First-principles data

* hydroxylated monoclinic HfO2(001), with 7.6 bridging OH per nm², N atom (in C12H29N3Ta; bonded to 2 C and Ta, and to Hf of the surface) of the adsorbed product of the step O-H* + Ta(NtBu)(NEt2)3 → O-Ta(NtBu)(NEt2)2* + HNEt2, coverage 0.95 per nm²: r²SCAN ΔSCF on r²SCAN+rVV10 geometries (remark: its lab check passed, but had no case like this; the product may have lower forms) core-level N 1s binding energy (from the vacuum level of the adsorbate-free surface, calibrated to one measured line) 402.74 eV
* (0001)-oriented β-Si3N4 with surface concentrations of 6.0 × 10¹⁴ NH2/cm² and 6.0 × 10¹⁴ NH/cm², surface N atom (bonded to H and Si, and to Si of the adsorbate; donating an H bond to N; level with the adsorbate-free surface's top heavy atom) beside the adsorbed product of the step N-Si(SiCl3)Cl2* + N2H4 → N-Si(SiCl3)Cl(NHNH2)* + HCl (earlier: Si2Cl6 binds at N-H and loses Cl as HCl; SiCl3 = trichlorosilyl), areal coverage of 0.67 per square nanometer: r²SCAN ΔSCF on r²SCAN+rVV10 geometries (remark: its lab check passed, but had no case like this; the product may have lower forms) core-level N 1s binding energy (from the vacuum level of the adsorbate-free surface, calibrated to one measured line) 401.60 eV, core-level N 1s binding-energy shift (relative to the substrate's own line) 1.18 eV, initial-state part of the N 1s shift (relative to the substrate's own line) 0.88 eV, final-state (screening) part of the N 1s shift (relative to the substrate's own line) 0.30 eV